Calculated properties

Calculations on a layer of adsorbed N(CH3)2 on aluminum-terminated Al3Ti (110) (1.4 nm² cell) with rev-vdW-DF2 (remark: lies above a mixture of thinner and denser layers in rev-vdW-DF2) yield a Φ at 5.0 adsorbates per nm² of 3.40 eV and a Δq_Bader per adsorbate (mean, negative for electron gain) at 5.0 nm⁻² of -0.88 e.
With r2SCAN+rVV10, we obtain for a pseudomorphic Fe overlayer on Ir(111) (3 monolayers) a workfunction of 4.50 eV, a shortest distance between the first layer and substrate Ir atoms of 2.60 Å, an average Bader charge of the first-layer atoms of 0.32 e, a size of the outermost atomic layer's Hirshfeld spin moment, per atom of 3.04 μ_B and a surface-layer d-band centre with respect to the Fermi level of -1.25 eV.